DFT (r2SCAN) run on CoC6N6H3 (space group P-31m, No. 162) finished: shortest C–N bond length = 1.15 Å, shortest N–H bond length = 1.26 Å, shortest Co–C bond length = 1.87 Å
r²SCAN+rVV10 run on RbNiPuSe3 (space group P21/m) finished: shortest Ni–Se bond length = 2.36 Å, shortest Pu–Se bond length = 2.83 Å, shortest Rb–Se bond length = 3.43 Å